First-principles data

Calculations on monoclinic PbSnGe3Si3 (Pm) with SevenNet-0 (machine-learned potential) (remark: without LO-TO splitting) yield a highest Γ-point phonon frequency of 338 cm^-1.
Calculations on rhombohedral In4BN2Sb3 (R3m) with PET-OMat-S (machine-learned potential) yield a volume per atom of 22.7 Å^3/atom.
With HISS, we obtain for monoclinic ZnHgMgTe3 (Cm) a calculated band gap of 2.01 eV.
Calculations on trigonal Mg5SrP4 (P-3m1) with DFT (LDA) yield a formation energy per atom of -0.84 eV per atom.
Calculations on tetragonal RhTi2 (I4/mmm) (uniaxial strain ∥ [001]: -2%) with PET-MAD-S 1.6 (machine-learned potential) yield a lowest zone-centre optic mode frequency (negative when imaginary) of 189.1 cm^-1.
Calculations on orthorhombic NiCoB2 (Amm2) (at p = 8 GPa) with DFT (PBEsol) yield a volume per atom of 7.5 Å^3/atom.
With DFT (LDA), we obtain for orthorhombic Al2CaSe4 (Cccm) (remark: doubtful: it includes the strain energy of another functional's geometry) a formation energy per atom of -1.20 eV per atom.
Calculations on monoclinic LuO2 (C2/m) with PET-OMAD-S (machine-learned potential) yield a Tr(κL)/3 at room temperature of 3.849 W/(m·K) and a directionally averaged lattice thermal conductivity at room temperature without isotope scattering of 3.850 W/(m·K).
Calculations on orthorhombic CdSr2Se3 (Immm) with DFT (r2SCAN) yield a volume per atom of 28.2 Å^3/atom.
Calculations on Sc2ZnGa (Fm-3m) with DFT (PBEsol) yield an electron-phonon resistivity at 300 K of 24.6 uOhm cm.
With DFT (r2SCAN), we obtain for tetragonal AlAu2BSe4 (I-4) (remark: without LO-TO splitting) a highest Γ-point phonon frequency of 523 cm^-1.
With DFT (r2SCAN), we obtain for rhombohedral GaAlBaB2O7 (R3) (uniaxial strain ∥ [11-20]: +1.2%) (remark: without LO-TO splitting) a highest Γ-point phonon frequency of 1304 cm^-1.
With DFT (r2SCAN), we obtain for trigonal ordered Mg0.5Hg0.5Te (P3m1) (at p = 2 GPa) (remark: without LO-TO splitting) a highest Γ-point phonon frequency of 262 cm^-1.
Calculations on monoclinic ordered Mg0.25Zn0.75Se0.5Te0.5 (Cm) with hybrid DFT (HSE06) yield a lowest zone-centre optic mode frequency (negative when imaginary) of 48.88 cm^-1.
Calculations on AlPtCu4 (F-43m) with DFT (PBEsol) (remark: without LO-TO splitting) yield a highest Γ-point phonon frequency of 393 cm^-1.
Calculations on tetragonal ordered Ga0.5Al0.5P (P-4m2) ([100], [001] shear strain component = +6.75%) with DFT (r2SCAN) yield a mean NN distance of 2.334 Å, a shortest Ga nearest-neighbour distance of 2.337 Å and a longest Ga–neighbour distance in the first coordination sphere of 2.403 Å.